Computed values

ZrSi2 (Cmcm, No. 63), vacancy-mediated Fe diffusion, on Zr's site, paired with a vacancy of Zr, axes c < a < b by DFT-r2SCAN (remark: not checked against measurements; may not be converged with the cell's size) → solute–vacancy binding energy (positive = attractive) 0.36 eV
MoC (P-6m2), In migration by the vacancy mechanism, on C's site, paired with a vacancy of C by DFT-r2SCAN (remark: not checked against measurements) → solute–vacancy binding energy (positive = attractive) 0.48 eV
MoP (P-6m2, No. 187), vacancy-mediated Pd diffusion, on P's site, paired with a vacancy of P by RPBE on r²SCAN geometries (remark: not checked against measurements) → solute–vacancy binding energy (positive = attractive) 0.05 eV
PtAl2 (Fm-3m, No. 225), vacancy-mediated Ga diffusion, on Al's site, paired with a vacancy of Al by optB86b-vdW on r²SCAN geometries (remark: not checked against measurements) → solute–vacancy binding energy (positive = attractive) 0.07 eV
Mo3Si (Pm-3n), Ga migration by the vacancy mechanism, on Mo's site, paired with a vacancy of Mo by PBEsol on r²SCAN geometries (remark: not checked against measurements) → solute–vacancy binding energy (positive = attractive) 0.68 eV
Nb4N3 (I4/mmm, No. 139), vacancy-mediated Ca diffusion, on Nb's site, paired with a vacancy of Nb by DFT-r2SCAN (remark: not checked against measurements) → solute–vacancy binding energy (positive = attractive) 0.07 eV
Mo3Al (Pm-3n), Nb migration by the vacancy mechanism, on Mo's site, paired with a vacancy of Mo by PBEsol on r²SCAN geometries (remark: not checked against measurements) → solute–vacancy binding energy (positive = attractive) 0.15 eV
NbC (Fm-3m, No. 225), vacancy-mediated Cd diffusion, on Nb's site, paired with a vacancy of Nb by RPBE on r²SCAN geometries (remark: not checked against measurements; the ideal crystal is unstable in this method) → solute–vacancy binding energy (positive = attractive) -0.03 eV
TiSi (Pnma), Cr migration by the vacancy mechanism, on Ti's site, paired with a vacancy of Ti, axes b < c < a by RPBE on r²SCAN geometries (remark: not checked against measurements) → solute–vacancy binding energy (positive = attractive) 0.21 eV
OsAl (Pm-3m, No. 221), vacancy-mediated Re diffusion, on Al's site, paired with a vacancy of Al by DFT-r2SCAN (remark: not checked against measurements; in the lowest pair an atom of Os has filled the Al vacancy and left its own site empty) → solute–vacancy binding energy (positive = attractive) 0.25 eV
MoSi2 (I4/mmm, No. 139), vacancy-mediated Mn diffusion, on Mo's site, paired with a vacancy of Mo by DFT-r2SCAN (remark: not checked against measurements; may not be converged with the cell's size) → solute–vacancy binding energy (positive = attractive) 0.10 eV
TiSi2 (Cmcm, No. 63), vacancy-mediated Mn diffusion, on Ti's site, paired with a vacancy of Ti, axes a < c < b by optB86b-vdW on r²SCAN geometries (remark: not checked against measurements) → solute–vacancy binding energy (positive = attractive) 0.04 eV
NbN (P-6m2, No. 187), vacancy-mediated Ni diffusion, on N's site, paired with a vacancy of N by DFT-r2SCAN (remark: not checked against measurements) → solute–vacancy binding energy (positive = attractive) 0.81 eV
TaC (Fm-3m), Sc migration by the vacancy mechanism, on Ta's site, paired with a vacancy of Ta by PBEsol on r²SCAN geometries (remark: not checked against measurements) → solute–vacancy binding energy (positive = attractive) -0.10 eV
RhAl (Pm-3m, No. 221), vacancy-mediated Pd diffusion, on Rh's site, paired with a vacancy of Rh by DFT-r2SCAN (remark: not checked against measurements) → solute–vacancy binding energy (positive = attractive) 0.17 eV
Pd2Si (P-62m, No. 189), vacancy-mediated Y diffusion, on Pd's site, paired with a vacancy of Pd by DFT-r2SCAN (remark: not checked against measurements) → solute–vacancy binding energy (positive = attractive) 0.13 eV
IrSi (Pnma, No. 62), vacancy-mediated Rh diffusion, starting from Rh on Si's site and a vacancy of Si, whose lowest pair has Rh moved to Ir's site, axes b < a < c by RPBE on r²SCAN geometries (remark: not checked against measurements; the host rearranges differently round the pair and the lone vacancy) → solute–vacancy binding energy (positive = attractive) 0.55 eV
AuAl2 (Fm-3m, No. 225), vacancy-mediated Na diffusion, on Al's site, paired with a vacancy of Al by optB86b-vdW on r²SCAN geometries (remark: not checked against measurements) → solute–vacancy binding energy (positive = attractive) 0.24 eV
Ti2AlC (P63/mmc, No. 194), vacancy-mediated Ge diffusion, on Al's site, paired with a vacancy of Al by PBEsol on r²SCAN geometries (remark: not checked against measurements) → solute–vacancy binding energy (positive = attractive) 0.13 eV
IrO2 (P42/mnm), Os migration by the vacancy mechanism, on Ir's site, paired with a vacancy of Ir by DFT-r2SCAN (remark: not checked against measurements) → solute–vacancy binding energy (positive = attractive) 0.55 eV
MoN (Pnma), Ge migration by the vacancy mechanism, on Mo's site, paired with a vacancy of Mo, axes b < c < a by DFT-r2SCAN (remark: not checked against measurements; the perfect host can distort, which makes this less sure; a structure wasn't relaxed in its final electronic state) → solute–vacancy binding energy (positive = attractive) 1.10 eV
HfN (Fm-3m, No. 225), vacancy-mediated Rh diffusion, on N's site, paired with a vacancy of N by RPBE on r²SCAN geometries (remark: not checked against measurements) → solute–vacancy binding energy (positive = attractive) 0.02 eV
Ta2C (P-3m1), Os migration by the vacancy mechanism, on Ta's site, paired with a vacancy of Ta by RPBE on r²SCAN geometries (remark: not checked against measurements) → solute–vacancy binding energy (positive = attractive) 0.37 eV
ScAl (Pm-3m, No. 221), vacancy-mediated Ca diffusion, on Sc's site, paired with a vacancy of Sc by DFT-r2SCAN (remark: not checked against measurements) → solute–vacancy binding energy (positive = attractive) 0.12 eV